Crystal  Symmetry  Case  Functional  Remark  Electron affinity E_ea calculated with a semilocal XC functional [eV]  Ionization energy (IE) calculated with a semilocal XC functional [eV]
BeTe  F-43m  (110) surface  r²SCAN+rVV10  -  3.17  5.34
orthorhombic Na5YO4 (0 1 1)  #71  -  r²SCAN+rVV10  -  -0.23  2.35
trigonal Cd3PCl3 (0001)  #164  -  r²SCAN+rVV10  -  4.59  6.95
tetragonal MgZnSi2P4 (1 1 0)  #82  -  r²SCAN+rVV10  from the mean of two faces 0.5 eV apart  4.12  5.65
KInTe2  I4/mcm  (100) surface  r²SCAN+rVV10  about 2.2 eV less on a face of like energy  4.22  5.51
rhombohedral CdAlSbTe (11-20)  #160  -  r²SCAN+rVV10  -  3.83  5.22
monoclinic Li5AlSi2O8 (1 0 -1)  #5  -  r²SCAN+rVV10  -  1.71  7.17
rhombohedral MgHgO2 (01-12)  #166  -  r²SCAN+rVV10  -  3.76  6.08